Calculated properties

Crystal  Symmetry  System  Functional  Remark  Electron work function [eV]
rhombohedral EuMnO2  R-3m  (11-20) slab, 3.4 Å slab  PBE  not the ground state  2.2